Simulation summary

Crystal, Method, Remark, Result
substitutional fluorine impurity (F_O) in amorphous In-Ga-Zn-O of composition In:Ga:Zn = 5:1:3, HSE06 (relaxed in HSE06), a learned potential made the glass; not checked against measurements; the sites that gave a value needn't be typical, "standard deviation over sites of the reaction energy of filling the O vacancy (from ½F2, charge +2 when empty and +1 when filled, Fermi level at the conduction band minimum) 0.36 eV"
N on O's site in amorphous Ga-Zn oxide (Ga:Zn = 1:2), DFT-HSE06, "a learned potential made the glass; not checked against measurements, and a related check on crystals missed", "standard deviation over sites of the reaction energy of filling the O vacancy (from ½N2, charge 0 when empty and -1 when filled, Fermi level at the conduction band minimum) 0.44 eV; standard deviation over sites of the reaction energy of filling the O vacancy (from ½N2, charge +2 when empty and -1 when filled, Fermi level at the conduction band minimum) 0.66 eV"